compound & space group & system & theory & remark & ionization energy [eV] \\
\hline
BiYO$_3$ & R-3 & (0001) face, 9.8-Å-thick slab & MS1 & - & 6.2 \\
BiScO$_3$ & P2$_1$/c & (001) face, 7.5-Å-thick slab & DFT-PBEsol & - & 5.8 \\
Ga$_2$InP$_2$Sb & Imm2 & (010) face, 8.2-Å-thick slab & r2SCAN+rVV10 & - & 4.5 \\
SnMgAt$_4$ & - & neutral vacancy on the Sn sublattice in a sheet, 36-atom supercell & DFT-HSE06 & - & 5.9 \\
silver aluminum diselenide & P4$_2$/m & (101) face, 12.9-Å-thick slab & DFT-PBEsol & - & 5.9 \\
ordered InTe$_{0.5}$S$_{0.5}$ & Pmn2$_1$ & (110) face, 15.6-Å-thick slab & AM05 & - & 4.9 \\
Pt2SSe3 & - & neutral Pt-on-Se antisite (site 1 of 2) in a sheet, 24-atom cell & HISS & doubtful & 6.6 \\
strontium orthovanadate & C2 & (100) face, 4.4-Å-thick slab & DFT-PBEsol & - & 5.3 \\
alpha-HGaO$_2$ & - & (010) face, 5.9-Å-thick slab & DFT-HSE06 & - & 8.5 \\
titanium disulphide & P6$_3$mc & sheet, number of layers: 5 & optPBE-vdW & - & 6.0 \\
zinc tin trioxide & Pnc2 & (010) face, 15.6-Å-thick slab & DFT-HSE06 & - & 6.9 \\
Cd$_2$KF$_5$ & Immm & (100) face, 3.5-Å-thick slab & DFT-r2SCAN & - & 7.2 \\
PtNa$_2$S$_2$ & Immm & (010) face, 6.6-Å-thick slab & r2SCAN+D3(BJ)-ATM & - & 4.9 \\
Sr3AsSb & Pmmn & (100) surface, 7.1 Å film & HSEsol & - & 4.1 \\
PbMnBr4 & P2/m & sheet, 2 layers & HISS & - & 7.6 \\
LaAuAsH & P3m1 & (11-20) surface, 13.0 Å film & PBEsol+D3(BJ) & - & 3.9 \\
CuC$_3$NH$_4$I & - & sheet & HLE17 & - & 6.0 \\
Al2B2P3Sb & R3m & (11-20) surface, 9.1 Å film & DFT-PBEsol & - & 5.0 \\
RhKSe$_2$ & P-3m1 & (10-10) face, 9.9-Å-thick slab & DFT-r2SCAN & - & 4.2 \\
BiAlS$_2$ & R-3m & (11-20) face, 5.2-Å-thick slab & HISS & - & 5.3 \\
ordered GeSe$_{0.75}$Te$_{0.25}$ & P2$_1$/m & sheet, 1L & rev-vdW-DF2 & - & 4.7 \\
Sn$_2$Ti$_2$ZrSe$_{10}$ & C2/m & sheet, number of layers: 2 & DFT (LDA) & - & 5.7 \\
cadmium orthosilicate & Fddd & (001) face, 11.8-Å-thick slab & DFT-PBEsol & - & 6.8 \\
AgAuK$_2$O$_4$ & Amm2 & (010) face, 8.6-Å-thick slab & HSEsol & - & 4.9 \\